Ge3Sb2O9 (space group P63/m) / hybrid DFT (HSE06) / theoretical band gap: 4.47 eV